Computed values

formula & symmetry & system & method & remark & result \\
\hline
AlInPSb & P3m1 & - & GGA-PBE & - & formation energy -0.1 eV per atom \\
GaIn$_{5}$As$_{2}$PSb$_{3}$ & Pm & - & PET-MAD-S 1.6 (machine-learned potential) & - & bulk modulus 51 GPa \\
ZnCd$_{2}$HgO$_{4}$(11$\bar{2}$0) & P3m1 & slab thickness = 5.2 Å & r2SCAN meta-GGA & doubtful: it includes the strain energy of another functional's geometry & surface energy 0.7 J/m² \\
monoclinic AlGaO3 & C2/m & (100) surface, 5.2 Å film & revPBE & - & electron affinity 4.3 eV \\
beta′-ZnCu(110) & - & slab thickness = 10.5 Å & DFT-LDA & - & work function 5.0 eV \\
rock-salt BaS & Fm-3m & (110) surface, 4.4 Å film & GGA-PBE & doubtful: it includes the strain energy of another functional's geometry & surface energy 0.5 J/m² \\
γ-TeO$_{2}$(010) & - & slab thickness = 5.1 Å & GGA-PBE & - & electron affinity 2.8 eV \\
CuLiBr$_{2}$(100) & Pmn2$_{1}$ & slab thickness = 4.0 Å & GGA-PBE & doubtful: it includes the strain energy of another functional's geometry & surface energy 0.1 J/m² \\